crystal; symmetry; case; functional; remark; electron effective mass [m_0]
monoclinic As1 Ca1 P1 Rb2 Sr1; Pm; +3% [100] uniaxial strain; r²SCAN+D3(BJ); -; 0.26
rhombohedral Br1 F6 Li1; R3̄m; -; LDA; doubtful; 2.25
orthorhombic Ge1 O8 Si1 Ti2; Pmma; -; mBJ; -; 1.01
orthorhombic-I ZrO₂; Pbca; shear strain of +1.5% between the [010] and [001] directions; r²SCAN; -; 1.43